Computed values

| crystal | symmetry | case | method | remark | result |
|---|---|---|---|---|---|
| monoclinic HfO2 | P2_1/c, #14 | point defect W_Hf, net spin 1 μB at charge +1 and 2 μB at charge 0 | DD-r²SCAN | such values missed their lab check | emission FWHM at 0 K for electron capture in charge state +1 0.57 eV |
| wurtzite GaN | P6_3mc, #186 | B_Ga–V_Ga center, net spin 2 μB at charge -1 and 1 μB at charge -2 | HISS | such values missed their lab check | emission FWHM at 0 K for electron capture in charge state -1 0.45 eV; PL FWHM (0 K, hole capture, initial charge -2) 0.43 eV |
| beta-Ga2O3 | - | point defect Li_Ga, on the Ga site with 4 O neighbours at a mean 1.84 Å, net spin 2 μB at charge 0 and 1 μB at charge -1 | HISS | such values missed their lab check | emission FWHM at 0 K for electron capture in charge state 0 0.62 eV |
| beta-Si3N4 | P6_3/m, #176 | C_Si–H_i center, net spin 1 μB at charge 0 and 0 μB at charge -1, in a metastable form at charge 0 | r²SCAN | it has rearranged away from the named sites; one charge is never the lowest (negative U); such values missed their lab check | emission FWHM at 0 K for electron capture in charge state 0 0.66 eV |
| zinc-blende SiGe | F-43m | Ga on Si's site next to a vacancy of Si, an ordered alloy, net spin 0 μB at charge +1 and 1 μB at charge 0 | DD-r²SCAN | the same atoms are lower as another defect; such values missed their lab check | emission FWHM at 0 K for electron capture in charge state +1 0.04 eV |
| monoclinic ZrO2 | P21/c | Re on Zr's site, net spin 1 μB at charge +2 and 2 μB at charge +1 | DD-r²SCAN | such values missed their lab check | emission FWHM at 0 K for electron capture in charge state +2 0.57 eV |
| 3C-SiC | - | point defect V_Si, net spin 0 μB at charge 0 and 1 μB at charge -1, in a metastable form at charge -1 | HSE | the spin is unsure; may be a broken-symmetry spin state; such values missed their lab check | PL FWHM (0 K, hole capture, initial charge -1) 0.32 eV |
| alpha-Ge | - | point defect O_Ge, net spin 0 μB at charge 0 and 1 μB at charge -1 | HSE | it has rearranged away from the named sites; such values missed their lab check | emission FWHM at 0 K for electron capture in charge state 0 0.08 eV; PL FWHM (0 K, hole capture, initial charge -1) 0.08 eV |